Calculated properties

formula & symmetry & case & theory & calculated lowest direct bandgap [eV] \\
\hline
AlB2N3 & I-4m2 & +2.25% biaxial strain in the (110) plane, other dimensions held & hybrid DFT (HSE06) & 5.009 \\